First-principles data

| Formula | Functional | Remark | Result |
|---|---|---|---|
| P-4m2 AlInP2(112) [zincblende (110)] on I-42d ZnSiAs2(110), fit 3 | r2SCAN+rVV10 with dielectric-dependent hybrid r2SCAN band edges | not checked against measurements | valence offset (film less substrate) -0.54 eV; conduction offset (film less substrate) 0.06 eV |
| hexagonal BeO(11-20) grown on hexagonal WN(10-10) | r2SCAN+rVV10 | this method missed its lab check | static permittivity of the film's bulk crystal along the normal 6.71; electronic permittivity of the film's bulk crystal along the normal 2.95 |
| cubic MgO(100)/tetragonal PbTiO3(210) heterostructure | r2SCAN+rVV10 with HSE06 band edges | - | valence offset (film less substrate) -1.25 eV; conduction offset (film less substrate) 2.59 eV |
| Ru2Si on H-terminated diamond(001) | r2SCAN meta-GGA | - | interface energy 2.34 J/m² |
| SrSnO3/LaLuO3 heterostructure, (001) orientation, at the in-plane lattice constant of BaSnO3 | a dielectric-dependent hybrid with spin–orbit coupling | this method failed a lab check: barrier for electrons | electron barrier from the first layer into the second 3.533 eV |
| Ta0.7Lu0.3O2.2 in contact with SiGe | r2SCAN with hybrid band edges | a learned potential made the glass; this method failed its lab check | electron barrier 1.178 eV; hole barrier 3.538 eV |
| orthorhombic GeSe(100)/tetragonal Sr4P2O(001) heterostructure | r2SCAN+rVV10 with HSE06 band edges | - | valence offset (film less substrate) 0.33 eV; conduction offset (film less substrate) -0.24 eV |
| Bi0.5La0.5ScO3/KTaO3 heterostructure, (001) orientation, at the in-plane lattice constant of PbTiO3 | a dielectric-dependent hybrid with spin–orbit coupling | - | hole barrier from the first layer into the second 1.141 eV; calculated first layer's gap 3.769 eV; calculated second layer's gap 3.826 eV |
| monolayer WSSe (S side down) on IrO2(110) | r2SCAN+rVV10 with HSE06 band edges | this method failed a lab check: a barrier's change between two contacts, against spectra | electron barrier 1.257 eV; hole barrier 0.673 eV |
| Re(0001) on BN(110) (zinc blende structure) | r2SCAN+rVV10 | - | spacing 1.92 Å |
| RuSc/HfSiO4 gate stack | r2SCAN meta-GGA | a learned potential made the glass; this method failed a lab check: effective work function on HfO₂ | effective work function 3.955 eV |
| cubic Lu2Sn2O7(110)/tetragonal AlInAs2(100) [zincblende (110)] heterostructure | r2SCAN+rVV10 with HSE06 band edges | - | valence offset (film less substrate) -2.48 eV; conduction offset (film less substrate) 0.57 eV |
| cubic Nb3Ge(110) grown on tetragonal HgCdTe2(112) [zincblende (110)] | r2SCAN+rVV10 | - | shortest distance across 2.78 Å; interface dipole -0.85 eV |
| tetragonal CuAlSe2(103) grown on orthorhombic CdP2(100) | r2SCAN+rVV10 | - | work of separation 0.66 J/m²; shortest distance across 2.20 Å; interface dipole 0.63 eV |
| orthorhombic CaAg(010) grown on cubic ZrO2(111) | r2SCAN+rVV10 | this method failed a lab check: work of separation | work of separation 0.87 J/m² |
| orthorhombic ScAlN2(010) [wurtzite (10-10)] grown on SnSe(010) (Cmcm) | r2SCAN+rVV10 | - | work of separation 1.27 J/m²; shortest distance across 2.19 Å; interface dipole -1.50 eV |